Calculated properties

We ran rev-vdW-DF2 on the reaction Ir(EtCp)(CO)* → Ir(EtCp)* + CO* on Ir(111) and found that its stretched Ir-C bond length in the TS geometry (bond breaking) is 2.48 Å, its abs(ν_imag) at the TS, rigid slab is 98 1/cm, its Q_ads^TS (Bader, net) is 0.22 e and its E_ZPE(TS) − E_ZPE(IS) is -0.01 eV.